zirconium disulfide (ZrS2) in P-3m1, decohesion between adjacent (10-10) planes, 1T polytype, with a stepped cut in a cell of 3.68 × 11.71 Å by rev-vdW-DF2 on rescaled r2SCAN+rVV10 geometries (remark: not checked against measurements) → relaxed work of separation (both faces together, for the lowest structure found in r2SCAN+rVV10) 1.279 J/m²
platinum diselenide (PtSe2) in P-3m1, decohesion between adjacent (0001) planes, 1T polytype, cut between atomic planes 2.70 Å apart, with Se outermost on both sides by rev-vdW-DF2 on rescaled r2SCAN+rVV10 geometries (remark: not checked against measurements) → relaxed work of separation (both faces together, in the 1×1 cell) 0.362 J/m², rigid work of separation (both faces together, unrelaxed) 0.369 J/m², peak traction (in rigid separation, estimated at r2SCAN+rVV10's peak opening) 1.48 GPa
AuCu in P4/mmm, decohesion between adjacent (110) planes, L10 structure, cut between atomic planes 1.42 Å apart, with Cu outermost on one side and Au on the other by r2SCAN+rVV10 on r2SCAN geometries (remark: not checked against measurements) → relaxed work of separation (both faces together, in the 1×1 cell) 3.35 J/m², rigid work of separation (both faces together, unrelaxed) 3.57 J/m², peak traction (in rigid separation, estimated at r2SCAN's peak opening) 19.1 GPa
ruthenium (Ru) in P63/mmc, cleavage fracture on a (0001) plane decorated with Au_Ru substitutional defects, 3.95 Au per nm² or 1 per 4 primitive cells of the plane, neutral cell, cut between atomic planes 2.13 Å apart by r2SCAN (remark: not checked against measurements) → relaxed work of separation (both faces together) 4.64 J/m²
MoP in P-6m2, cleavage on the (11-20) plane, WC-type structure, cut between atomic planes 1.62 Å apart, with Mo and P outermost on both sides by RPBE on rescaled r2SCAN geometries (remark: not checked against measurements; may be of another magnetic state; may depend on the slab's thickness) → relaxed work of separation (both faces together, in the 1×1 cell) 4.43 J/m²
Y in P63/mmc, cleavage on the (01-12) plane, cut between atomic planes 1.42 Å apart by r2SCAN (remark: not checked against measurements; a lower, probably false magnetic state was set aside) → relaxed work of separation (both faces together, in the 1×1 cell) 2.16 J/m², rigid work of separation (both faces together, unrelaxed) 2.28 J/m², peak traction (in rigid separation) 8.89 GPa, opening at the peak traction 1.00 Å, rigid work of separation per broken bond 0.45 eV
Cu in Fm-3m, cleavage through a sheet of Ru on Cu sites in the (111) plane, 9.04 Ru per nm² or 1 per 2 primitive cells of the plane, neutral cell, cut between atomic planes 2.06 Å apart by RPBE on rescaled r2SCAN geometries (remark: not checked against measurements) → relaxed work of separation (both faces together) 2.63 J/m²
Rh in Fm-3m, cleavage through a sheet of Ta on Rh sites in the (111) plane, 4.0 Ta per nm² or 1 per 4 primitive cells of the plane, neutral cell, cut between atomic planes 2.19 Å apart by RPBE on rescaled r2SCAN geometries (remark: not checked against measurements; may be of another magnetic state) → relaxed work of separation (both faces together) 3.98 J/m²